Computed values

compound, space group, system, functional, remark, ΔEf [eV per atom]
ordered Sc0.6In0.4N, R-3m, -, SevenNet-0 (machine-learned potential), -, -1.07
PbGe2Si3C3Sn3, Cm, -, LDA, -, 0.52
InCu3O2, P2, -, PBE, -, -0.42
ordered Sn0.5Ge0.5O2, Cmmm, -, LDA, doubtful: it includes the strain energy of another functional's geometry, -2.04
AlNb2, P63/mmc, -, PBE, doubtful: it includes the strain energy of another functional's geometry, -0.18
MoSSe, P-3m1, "nanosheet, 1L", r2SCAN, doubtful: it includes the strain energy of another functional's geometry, -0.86
GeSi2C2Sn, P3m1, -, PET-MAD-S 1.6 (machine-learned potential), -, 0.45
Ga2AlAsSb2, Imm2, -, PET-MAD-S 1.6+D3(BJ) (machine-learned potential), -, -0.29
C49 HfSi2, -, -, PBE, -, -0.56
SrCdF4, R-3m, -, PET-MAD-S 1.6 (machine-learned potential), -, -3.38
TaNbW2Se7Te, Cm, -, r2SCAN+rVV10, doubtful: it includes the strain energy of another functional's geometry, -0.68
CdMg3S3Se, R3m, -, r2SCAN, -, -1.40